First-principles data

CuKS (#62) by DD-r2SCANH with spin-orbit coupling => excess of the least direct gap over the band gap by DD-r2SCANH 0.04 eV
GaInMgO4 (#160) by DD-r2SCANH with spin-orbit coupling => excess of the least direct gap over the band gap by DD-r2SCANH 0.16 eV
Zn2TeSe (P-4m2) by DD-r2SCANH with spin-orbit coupling => excess of the least direct gap over the band gap by DD-r2SCANH 0.00 eV
GaCu2BS4 (#82) by DD-r2SCANH with spin-orbit coupling => excess of the least direct gap over the band gap by DD-r2SCANH 0.00 eV
TaIrO4 (#109) by DD-r2SCANH with spin-orbit coupling => excess of the least direct gap over the band gap by DD-r2SCANH 0.02 eV
ordered CdSe0.25S0.75 (#31) by DD-r2SCANH with spin-orbit coupling => excess of the least direct gap over the band gap by DD-r2SCANH 0.00 eV
Al2BiS4 (#126) by DD-r2SCANH with spin-orbit coupling => excess of the least direct gap over the band gap by DD-r2SCANH 0.09 eV
ordered Mg0.5Zn0.5Te (#115) by DD-r2SCANH with spin-orbit coupling => excess of the least direct gap over the band gap by DD-r2SCANH 0.00 eV